Calculated properties

At the HSE level, the (010) surface of ScNbO4 (C2/c) (15.7 Å film) shows a mean nearest-neighbor separation of 1.914 Å, a film thickness (nucleus to nucleus) of 15.34 Å and a smallest interatomic separation of 1.839 Å.